Simulation summary

HSE06 on r²SCAN geometries predicts that an O atom (bonded to 3 In; 3.63 Å from the defect) at an O vacancy (charge 0; the missing O was bonded to 3 In and 1 Ga; nearest metals In at 1.6 Å, In at 2.2 Å, In at 2.5 Å, Ga at 2.6 Å and Zn at 3.4 Å) in a-InGaZnO₄ (low density, 4.75 g/cc) (remark: such values missed their lab check; a learned potential made the glass) has a ¹⁷O NMR quadrupolar coupling parameter C_Q of 4.50 MHz.
r²SCAN with semicore states gives an O atom (bonded to 1 In and 3 Zn at 1.92 to 2.16 Å) in amorphous In-Zn oxide (In:Zn = 1:3) (defect-free, quenched sample 2) (remark: such values missed their lab check; a learned potential made the glass) a ¹⁷O NMR quadrupolar coupling parameter C_Q of -1.00 MHz.